Calculated properties

According to DFT (r2SCAN), monoclinic La2Rh2Cu in C2/c, #15 has a ⟨V_Bader⟩(La) of 21.9 Å^3, a ⟨V_Bader⟩(Rh) of 22.3 Å^3 and a ⟨V_Bader⟩(Cu) of 18.0 Å^3.

At the DFT (r2SCAN) level, AgCuHfSe3 in Cmcm shows a ⟨V_Bader⟩(Ag) of 19.7 Å^3, a ⟨V_Bader⟩(Cu) of 12.7 Å^3, a ⟨V_Bader⟩(Hf) of 13.2 Å^3 and a ⟨V_Bader⟩(Se) of 26.2 Å^3.

At the DFT (r2SCAN) level, tetragonal SrPd4Si4 in I4/m, #87 shows a ⟨V_Bader⟩(Sr) of 20.1 Å^3, a ⟨V_Bader⟩(Pd) of 21.7 Å^3 and a ⟨V_Bader⟩(Si) of 13.4 Å^3.

At the r2SCAN+rVV10 level, C24H19NO5S in P1 shows a ⟨V_Bader⟩(C) of 10.2 Å^3, a ⟨V_Bader⟩(H) of 6.2 Å^3, a ⟨V_Bader⟩(O) of 15.8 Å^3, a ⟨V_Bader⟩(N) of 8.4 Å^3 and a ⟨V_Bader⟩(S) of 24.5 Å^3.

At the r2SCAN+rVV10 level, monoclinic C10H10FeN12O2 in P2_1/c, #14 shows a ⟨V_Bader⟩(Fe) of 8.3 Å^3, a ⟨V_Bader⟩(C) of 8.8 Å^3, a ⟨V_Bader⟩(O) of 16.4 Å^3, a ⟨V_Bader⟩(N) of 13.0 Å^3 and a ⟨V_Bader⟩(H) of 4.1 Å^3.

At the r2SCAN+rVV10 level, orthorhombic CaYAuTe2Se in Cmcm, #63 shows a ⟨V_Bader⟩(Ca) of 14.9 Å^3, a ⟨V_Bader⟩(Y) of 15.6 Å^3, a ⟨V_Bader⟩(Au) of 24.8 Å^3, a ⟨V_Bader⟩(Te) of 38.4 Å^3 and a ⟨V_Bader⟩(Se) of 29.1 Å^3.

At the DFT (r2SCAN) level, orthorhombic Nb2Pt3S8 in Pbam, #55 shows a ⟨V_Bader⟩(Pt) of 18.3 Å^3, a ⟨V_Bader⟩(Nb) of 11.7 Å^3 and a ⟨V_Bader⟩(S) of 23.6 Å^3.

According to DFT (r2SCAN), monoclinic NaGa(SO4)2 in C2/m, #12 has a ⟨V_Bader⟩(Na) of 9.0 Å^3, a ⟨V_Bader⟩(Ga) of 6.7 Å^3, a ⟨V_Bader⟩(S) of 3.5 Å^3 and a ⟨V_Bader⟩(O) of 14.9 Å^3.

At the DFT (r2SCAN) level, orthorhombic CaYNiS3 in Cmcm, #63 shows a ⟨V_Bader⟩(Ca) of 13.7 Å^3, a ⟨V_Bader⟩(Y) of 13.9 Å^3, a ⟨V_Bader⟩(Ni) of 13.0 Å^3 and a ⟨V_Bader⟩(S) of 27.2 Å^3.

At the DFT (r2SCAN) level, RhBO3 in R-3c shows a ⟨V_Bader⟩(Rh) of 11.5 Å^3, a ⟨V_Bader⟩(B) of 1.5 Å^3 and a ⟨V_Bader⟩(O) of 10.7 Å^3.

At the DFT (r2SCAN) level, hexagonal ScIrSi in P-62m, #189 shows a ⟨V_Bader⟩(Sc) of 10.0 Å^3, a ⟨V_Bader⟩(Ir) of 21.9 Å^3 and a ⟨V_Bader⟩(Si) of 15.0 Å^3.

According to DFT (r2SCAN), orthorhombic BiAuO3 in Pbcm, #57 has a ⟨V_Bader⟩(Bi) of 17.6 Å^3, a ⟨V_Bader⟩(Au) of 18.9 Å^3 and a ⟨V_Bader⟩(O) of 12.6 Å^3.

At the DFT (r2SCAN) level, Hf4Zr3Ti in Pmm2 shows a ⟨V_Bader⟩(Hf) of 21.8 Å^3, a ⟨V_Bader⟩(Zr) of 23.3 Å^3 and a ⟨V_Bader⟩(Ti) of 18.3 Å^3.

At the DFT (r2SCAN) level, CrB-type ZrPd shows a ⟨V_Bader⟩(Zr) of 14.6 Å^3 and a ⟨V_Bader⟩(Pd) of 23.4 Å^3.

At the DFT (r2SCAN) level, orthorhombic Hf2ZnAl5 in Pbam, #55 shows a ⟨V_Bader⟩(Hf) of 16.6 Å^3, a ⟨V_Bader⟩(Zn) of 17.5 Å^3 and a ⟨V_Bader⟩(Al) of 16.3 Å^3.

According to DFT (r2SCAN), Pb2LuAl3O8 in Pn-3m has a ⟨V_Bader⟩(Pb) of 24.7 Å^3, a ⟨V_Bader⟩(Lu) of 12.5 Å^3, a ⟨V_Bader⟩(Al) of 3.5 Å^3 and a ⟨V_Bader⟩(O) of 17.0 Å^3.